Calculated properties

We ran r2SCAN+rVV10 shifted to the HSE06 gap on triclinic C$_{18}$H$_{20}$MnN$_4$O$_6$S$_2$ (P$\bar{1}$, #2) and found that its calculated absorption onset energy minus bandgap is 0.04 eV, its direct absorption edge (α = 10 μm⁻¹) is 2.32 eV, its direct-transition absorption coefficient α(589 nm) is 0.00 per μm and its ideal solar cell efficiency for a 0.5 μm thick absorber with direct absorption only is 10.8 %.

When orthorhombic Bi$_2$S$_3$ is calculated with r2SCAN shifted to the HSE06 gap + spin-orbit coupling, the calculated absorption onset energy minus bandgap is 0.06 eV, the direct absorption edge (α = 10 μm⁻¹) is 1.95 eV, the direct-transition absorption coefficient α(589 nm) is 16 per μm and the ideal solar cell efficiency for a 0.5 μm thick absorber with direct absorption only is 29.7 %.